Simulation summary

| formula | symmetry | functional | result |
|---|---|---|---|
| LiNi4Al3 | P4/mmm | r²SCAN | interband ε2 (0.5 eV) 55; interband ε2 (0.75 eV) 20; interband ε2 (1 eV) 18; interband ε2 (1.25 eV) 15; interband ε2 (1.5 eV) 13; interband ε2 (2 eV) 10 |
| La5ScAg6 | Immm | r²SCAN | interband ε2 (3 eV) 7.9; interband ε2 (5 eV) 4.8 |
| Hf4ZnC2 | Cmcm | r²SCAN | interband ε2 (3 eV) 10; interband ε2 (5 eV) 7.9 |
| Mn3ZnGa2 | P4/mmm | r²SCAN | interband ε2 (3 eV) 16; interband ε2 (5 eV) 8.5 |
| MgHf2Ti3N6 | C2/m | r²SCAN | interband ε2 (0.5 eV) 53; interband ε2 (0.75 eV) 48; interband ε2 (1 eV) 30; interband ε2 (1.25 eV) 14; interband ε2 (1.5 eV) 9.9; interband ε2 (2 eV) 5.1 |
| Ag2Au9In | P4/mmm | r²SCAN | interband ε2 (0.5 eV) 81; interband ε2 (0.75 eV) 29; interband ε2 (1 eV) 14; interband ε2 (1.25 eV) 6.9; interband ε2 (1.5 eV) 4.4; interband ε2 (2 eV) 2.7 |
| ScGe3 | Pm-3m | r²SCAN | interband ε2 (3 eV) 17; interband ε2 (5 eV) 7.3 |
| Ca2ScHfAs4 | P2/m | r²SCAN | interband ε2 (3 eV) 5.4; interband ε2 (5 eV) 10 |